DFT results

## Y2Cu2Ga in C2/c
PBEsol results
remark: without LO-TO splitting
highest phonon wavenumber at q = 0 (without LO–TO splitting): 210 cm^-1

## FrK2Ag2AuBi2 in C2/m
r2SCAN results
incompressibility: 19 GPa

## RbKC2 in Pnma, (010) surface, 5.7 Å film
r2SCAN results
specific surface energy: 0.27 J m-2

## SrThCl₆ in #148
r2SCAN results
theoretical Eg (direct): 5.376 eV

## TiNb2WAl12 in Cmm2, neutral Ti-on-Al antisite (next to 8 Al, 2 Ti and 2 W), 48-atom cell, from the pure elements
PBEsol results
E_f: 0.72 eV

## Ag₂MnSnS₄ in #82, Sb on the Sn site (Sb(Sn)), 1-in-4 replacement
r2SCAN results
theoretical widest band gap in the vicinity of the Fermi level: 0.256 eV
theoretical energy gap between occupied and unoccupied states: 0.018 eV
lab value: undoped Ag2MnSnS4 (monoclinic): band gap 2.0 eV

## Cr₅MnRh₆ in #65, Fe on the Cr site (Fe(Cr)) (site 3 of 3), 1-in-15 replacement
MACE-MPA-0 (machine-learned potential) results
remark: not the ground state
substitution energy E_sub: -0.05 eV

## Ra₂FeTaO₆ in #225, neutral missing Ra atom (V(Ra)), 40 atoms per supercell
MS1 results
remark: not the ground state
theoretical widest band gap in the vicinity of the Fermi level: 1.038 eV
theoretical energy gap between occupied and unoccupied states: 0.000 eV

## HfSn₂S₄Se₂ in #12
HSE12s results
theoretical Eg (direct): 1.537 eV

## MgH₆Cu₃O₆Cl₂ in #164
r²SCAN+D4 results
highest spin moment of any atom: 0.704 μ_B

## Ta₂MnFe in #123, (110)-oriented surface, film 4.3 angstroms in thickness
PBEsol results
magnetization M: 0.00 Bohr magnetons per atom

## Zn2Cl3Br in Pmm2, Sb substituting for Zn (next to 2 Br and 2 Cl), 1 in 8
HSE06+D3(BJ) results
remark: doubtful: it includes the strain energy of another functional's geometry
substitution energy E_sub: 2.97 eV

## Cr₃GeC in #63, In on the Ge site (In(Ge)), 1-in-6 replacement
MACE-MPA-0 (machine-learned potential) results
substitution energy E_sub: 1.44 eV

## BaCaFeN₂ in #12
PBEsol+SOC results
remark: not the ground state
magnetization M: 0.40 Bohr magnetons per atom

## CoPtPdNi in I-4m2, (100) surface, 3.8 Å film
PBEsol results
density of states N(E) averaged over approximately EF ± 0.2 eV: 1.557 states/eV per atom
electron spin polarization in an energy window around EF: -72.03 %
highest spin moment of any atom: 2.056 μ_B

## Fe4Al3B2 in P4/mmm, Sn substituting for Al (next to 2 Al, 4 B and 8 Fe), 1 in 12
OFR2 results
density of states N(E) averaged over approximately EF ± 0.4 eV: 0.503 states/eV per atom

## Cu₂TeBr₆ in #148
PET-MAD-S 1.6+D3(BJ) (machine-learned potential) results
lowest optical phonon frequency at Γ (imaginary shown as negative): 43.05 cm^-1

## VCo₈ in #139
MS-B86bl results
remark: doubtful
density of states N(E) averaged over approximately EF ± 0.4 eV: 0.717 states/eV per atom
electron spin polarization in an energy window around EF: -53.55 %
highest spin moment of any atom: 1.653 μ_B

## IrRh₂Co₄ in #12, (100)-oriented surface, film 8.5 angstroms in thickness
HSE06 results
theoretical band gap Eg: 0.00 eV

## PdPt₃S₄ in #84, P on the S site (P(S)), 1-in-16 replacement
HSE06 results
remark: doubtful: it includes the strain energy of another functional's geometry
substitution energy E_sub: 0.90 eV

## HfPd₄In₃ in #139, neutral Pd on the Hf site (Pd(Hf)), 32 atoms per supercell, pure elements as reference
r²SCAN+SOC results
remark: doubtful: it includes the strain energy of another functional's geometry
E_f: 1.02 eV

## CsRbLa₂O₄ in #187, (112̄0)-oriented surface, film 7.4 angstroms in thickness
PBEsol results
E_vac − E_CBM: 0.89 eV

## D022 niobium trialuminide, As on the Al site (As(Al)) (site 1 of 2), 1-in-27 replacement
HISS results
density of states N(E) averaged over approximately EF ± 0.4 eV: 0.157 states/eV per atom

## Na₂Li₂SrP₂ in #166, (112̄0)-oriented surface, film 8.8 angstroms in thickness
SCAN+rVV10 results
E_vac − E_CBM: 2.40 eV

## h-ScRuSi, (101̄0)-oriented surface, film 5.9 angstroms in thickness
HISS+SOC results
work function φ: 4.02 eV

## Y₃Ni₂Zn in #123
PET-OMat-S (machine-learned potential) results
incompressibility: 74 GPa

## NiAg₂Al₅ in #160, (112̄0)-oriented surface, film 7.1 angstroms in thickness
EAM (force field) results
remark: doubtful: the cells may differ in a second way, such as a distortion that only some of them made, so their differences needn't come from the stated change
specific surface energy: 1.13 J m-2

## LiTl₂GaF₆ in #164, (112̄0)-oriented surface, film 8.8 angstroms in thickness
SevenNet-l3i5 (machine-learned potential) results
specific surface energy: 0.07 J m-2

## BiIn₂SbTe₆, neutral missing Te atom (V(Te)) (site 5 of 6) in a sheet, 20 atoms per supercell
r2SCAN results
geometric thickness (center to center of the outermost atoms): 7.649 Å
mean outward relaxation of the nearest neighbours around the defect: -0.033 Å
greatest distance moved by any host atom: 0.460 Å

## IrRh₂Al₈ in #1, neutral missing Al atom (V(Al)) (site 6 of 8), 33 atoms per supercell, pure elements as reference
PBEsol results
E_f: 1.40 eV

## ZrNb2MoB4 in C2/m
TASK results
density of states N(E) averaged over approximately EF ± 0.4 eV: 0.226 states/eV per atom

## double perovskite Ba₂YOsO₆, (110)-oriented surface, film 5.9 angstroms in thickness
HSE06 results
remark: not the ground state
VBM depth below vacuum: 3.97 eV